First-principles data

Ag2Li2Cl3Br (Pmm2); MACE-MPA-0 (machine-learned potential); softest optical mode frequency at q = 0 (negative if unstable): -140.4 cm^-1
L12 VPt3; GGA-PBE; softest optical mode frequency at q = 0 (negative if unstable): 110.3 cm^-1
ZrPtSi (F-43m), -0.5% biaxial strain in the (001) plane; PET-MAD-S 1.6+D3(BJ) (machine-learned potential); softest optical mode frequency at q = 0 (negative if unstable): 223.1 cm^-1
InB3P4 (P-43m); AM05; softest optical mode frequency at q = 0 (negative if unstable): 129.1 cm^-1
Pt1 Se1 Te1 (P3m1, no. 156), external pressure of 2 GPa; PBE+D3(BJ); softest optical mode frequency at q = 0 (negative if unstable): 126.1 cm^-1
rock salt NdS, [001] axis strained uniaxially by +2.4%; GGA-PBE; softest optical mode frequency at q = 0 (negative if unstable): 211.2 cm^-1
Mo3 N4 Ta3 (P4mm, no. 99); r²SCAN; softest optical mode frequency at q = 0 (negative if unstable): 74.07 cm^-1
O4 Si1 Ti1 (P2, no. 3); SevenNet-l3i5 (machine-learned potential); softest optical mode frequency at q = 0 (negative if unstable): 16.92 cm^-1
zinc blende BP, -4.5% (111) biaxial strain, out-of-plane dimension fixed; GGA-PBEsol; softest optical mode frequency at q = 0 (negative if unstable): 863.3 cm^-1; orientationally averaged electronic relative permittivity ε_r,∞: 9.395; zero-frequency electronic refractive index (directional average): 3.065; birefringence n_∥ − n_⊥ relative to the optic axis: 0.058; vs experimental value: unstrained BP (F-43m): refractive index 3.25 (at 589 nm); unstrained BP (zincblende, F-43m): electronic permittivity 8.6
C54 RuAl2, ε = +2% along [100], all other strain components zero; PET-MAD-S 1.6 (machine-learned potential); softest optical mode frequency at q = 0 (negative if unstable): 115.9 cm^-1
Al1 Co1 Mn1 Si1 (F-43m, no. 216), [111] axis strained uniaxially by +1.5%; GGA-PBE; softest optical mode frequency at q = 0 (negative if unstable): 222.5 cm^-1
zinc blende GaAs, +3% (001) biaxial strain, out-of-plane dimension fixed; MACE-MPA-0 (machine-learned potential); softest optical mode frequency at q = 0 (negative if unstable): 226.4 cm^-1
HgPbSTe (R3m), on the lattice of CdPbSTe; GGA-PBEsol; softest optical mode frequency at q = 0 (negative if unstable): 56.04 cm^-1
Hf2 O6 Pb1 Sr1 (P4/mmm, no. 123); GGA-PBE; softest optical mode frequency at q = 0 (negative if unstable): -83.19 cm^-1
WMoS2Se2 (P3m1), +4.5% biaxial strain in the (0001) plane; PBE+D3(BJ); softest optical mode frequency at q = 0 (negative if unstable): 27.52 cm^-1
Li1 Nb1 O3 (P4mm, no. 99), +1.12% shear, axes [001] and [110]; MACE-MPA-0 (machine-learned potential); softest optical mode frequency at q = 0 (negative if unstable): 185.8 cm^-1